DFT results

When B2 TiOs(310) surface is calculated with DFT (r2SCAN), the E_vac − EF is 3.78 eV. We ran DFT (r2SCAN) on tetragonal Ta2Cu(112) surface (I4/mcm) and found that its E_vac − EF is 4.27 eV. When trigonal PdAu2Te6(0001) surface (P-31m) is calculated with r2SCAN+rVV10, the E_vac − EF is 4.99 eV. We ran DFT (r2SCAN) on tetragonal PrMgGe(111) surface (P4/nmm) and found that its E_vac − EF is 3.74 eV. We ran DFT (r2SCAN) on orthorhombic Ti13O22(110) surface (Cmce) and found that its E_vac − EF is 3.72 eV. When hexagonal Sc5Pt3(10-12) surface (P6_3/mcm) is calculated with DFT (r2SCAN), the E_vac − EF is 3.46 eV. We ran DFT (r2SCAN) on Heusler LuPd2In(211) surface and found that its E_vac − EF is 3.72 eV. We ran DFT (r2SCAN) on rhombohedral Y4HfN4(0001) surface (R-3m) and found that its E_vac − EF is 4.08 eV.